CdO6PtU (P-31c) by r2SCAN meta-GGA → formation energy -1.9 eV/atom